formula  symmetry  case  theory  remark  result
wurtzite ZnO  P63mc  Si on Zn's site next to a vacancy of Zn, in its lowest form at each charge  HSEsol  not checked against measurements  relaxation volume (charge +2, Fermi level at the valence band top) 2.9 Å³; relaxation volume (charge +2, Fermi level at the conduction band bottom) 7.6 Å³; slope of the formation energy with tensile biaxial strain in the (001) plane (charge +2, Fermi level at the valence band top) -3 meV/%; slope of the formation energy with tensile strain under uniaxial stress along [100] (charge +2, Fermi level at the valence band top, minimum over orientations) -11 meV/%; slope of the formation energy with tensile strain under uniaxial stress along [100] (charge +2, Fermi level at the valence band top, maximum over orientations) 4 meV/%
polar orthorhombic HfO$_2$  Pca2$_1$  titanium in an interstitial position, in the lowest form on its migration path  r2SCAN  not checked against measurements  relaxation volume (charge +4, Fermi level at the valence band top) 24.0 Å³; relaxation volume (charge +4, Fermi level at the conduction band bottom) 31.1 Å³
zinc-blende GaP  -  substitutional tungsten on the gallium site, in its lowest form at each charge  HSE06  not checked against measurements  relaxation volume (charge 0) 2.3 Å³; slope of the formation energy with tensile biaxial strain in the (001) plane (charge 0, minimum over orientations) -23 meV/%; slope of the formation energy with tensile biaxial strain in the (001) plane (charge 0, maximum over orientations) 3 meV/%; slope of the formation energy with tensile strain under uniaxial stress along [110] (charge 0, minimum over orientations) -11 meV/%; slope of the formation energy with tensile strain under uniaxial stress along [110] (charge 0, maximum over orientations) 2 meV/%
monoclinic ZrO2  P21/c  interstitial Ru, in the lowest form on its migration path  PBEsol  a rival form or path lies close; not checked against measurements  relaxation volume (charge +1, Fermi level at the valence band top) 9.7 Å³; relaxation volume (charge +1, Fermi level at the conduction band bottom) 10.7 Å³
L12 Al$_3$Sc  Pm-3m  substitutional tungsten on the aluminum site  r2SCAN  not checked against measurements  relaxation volume 2.3 Å³; slope of the formation energy with tensile biaxial strain in the (001) plane (minimum over orientations) -46 meV/%; slope of the formation energy with tensile biaxial strain in the (001) plane (maximum over orientations) 26 meV/%; slope of the formation energy with tensile strain under uniaxial stress along [100] (minimum over orientations) -49 meV/%; slope of the formation energy with tensile strain under uniaxial stress along [100] (maximum over orientations) 11 meV/%
α-BeO  -  pair made of hydrogen in an interstitial position and hydrogen in an interstitial position, in its lowest form at each charge  r2SCAN  the pair may not be bound; not checked against measurements  relaxation volume (charge +2, Fermi level at the valence band top) 9.0 Å³; relaxation volume (charge +2, Fermi level at the conduction band bottom) 24.8 Å³; slope of the formation energy with tensile biaxial strain in the (001) plane (charge +2, Fermi level at the valence band top) -57 meV/%; slope of the formation energy with tensile strain under uniaxial stress along [100] (charge +2, Fermi level at the valence band top, minimum over orientations) -34 meV/%; slope of the formation energy with tensile strain under uniaxial stress along [100] (charge +2, Fermi level at the valence band top, maximum over orientations) -15 meV/%
α-Ge  -  pair made of a phosphorus substitutional and a phosphorus substitutional, in its lowest form at each charge  HSE06  the pair may not be bound  relaxation volume (charge +2, Fermi level at the valence band top) -5.5 Å³; relaxation volume (charge +2, Fermi level at the conduction band bottom) 10.7 Å³; slope of the formation energy with tensile biaxial strain in the (001) plane (charge +2, Fermi level at the valence band top) 32 meV/%; slope of the formation energy with tensile strain under uniaxial stress along [110] (charge +2, Fermi level at the valence band top, minimum over orientations) 15 meV/%; slope of the formation energy with tensile strain under uniaxial stress along [110] (charge +2, Fermi level at the valence band top, maximum over orientations) 17 meV/%
fluorite-type NiSi$_2$  -  substitutional aluminum on the silicon site  r2SCAN  not checked against measurements  relaxation volume 0.3 Å³; slope of the formation energy with tensile biaxial strain in the (001) plane -2 meV/%; slope of the formation energy with tensile strain under uniaxial stress along [100] 0 meV/%
Si2N2O  Cmc21  interstitial P, in the lowest form on its migration path  HSE06  not checked against measurements  relaxation volume (charge -1, Fermi level at the valence band top) 11.2 Å³; relaxation volume (charge -1, Fermi level at the conduction band bottom) 2.0 Å³
hcp Ru  P63/mmc  Ag on Ru's site next to a vacancy of Ru, in the lowest form on its migration path  r2SCAN  a rival form or path lies close; the same calculation in PBEsol missed its lab check  relaxation volume -0.9 Å³
fcc Au  -  nickel substitutional  r2SCAN  the same calculation in PBEsol missed its lab check  relaxation volume -6.4 Å³; slope of the formation energy with tensile biaxial strain in the (111) plane 33 meV/%; slope of the formation energy with tensile strain under uniaxial stress along [100] 4 meV/%
A-La$_2$O$_3$  -  pair made of substitutional aluminum on the lanthanum site and an oxygen interstitial, in its lowest form at each charge  DD-r²SCAN  not checked against measurements  relaxation volume (charge -2, Fermi level at the valence band top) 3.6 Å³; relaxation volume (charge -2, Fermi level at the conduction band bottom) 2.6 Å³; slope of the formation energy with tensile biaxial strain in the (001) plane (charge -2, Fermi level at the valence band top) 75 meV/%; slope of the formation energy with tensile strain under uniaxial stress along [100] (charge -2, Fermi level at the valence band top, minimum over orientations) -22 meV/%; slope of the formation energy with tensile strain under uniaxial stress along [100] (charge -2, Fermi level at the valence band top, maximum over orientations) 33 meV/%